Formula & Symmetry & System & Theory & Result \\
\hline
Si$_{3}$C$_{5}$ & P$\bar{4}$3m, No. 215 & - & DFT (PBE) & formation energy 0.1 eV/atom \\
MnCo & Pm-3m & -3% biaxial strain in the (111) plane & SCAN & density of states within about 0.2 eV of the Fermi energy 0.721 states/eV per atom; Fermi-surface average of v$_{F}$ 3.642 10⁵ m/s; DOS spin polarization near E$_{F}$ 77.64 %; largest on-site spin moment 2.984 μB; E(ε) − E(0) 24.76 meV atom⁻¹; mean in-plane normal stress in the tension-positive convention -14.21 GPa \\
Mg2AsH & P4/mmm & - & r2SCAN meta-GGA & bulk modulus K 65 GPa \\
TaVW$_{2}$ & P2/m, No. 10 & - & DFT (PBE) & bulk modulus K 244 GPa \\
SnSiO4 & Cmmm & +2.4% biaxial strain in the (010) plane, other dimensions held & HSEsol & calculated minimum direct band gap 3.263 eV \\
IrPt$_{2}$NiSi$_{4}$ & Pm, No. 6 & at 16 GPa & MACE-MPA-0 (machine-learned potential) & mean atomic volume 13 A^3/atom \\
Ta$_{3}$Mo$_{2}$C$_{5}$ & Immm, No. 71 & -1% biaxial strain in the (100) plane & MACE-MPA-0 (machine-learned potential) & E(ε) − E(0) 4.647 meV atom⁻¹; mean in-plane normal stress in the tension-positive convention -6.875 GPa \\
MoAl & Cmmm, No. 65 & +3% uniaxial strain along [100] & r2SCAN meta-GGA & density of states within about 0.2 eV of the Fermi energy 0.576 states/eV per atom; tension-positive uniaxial stress 5.042 GPa \\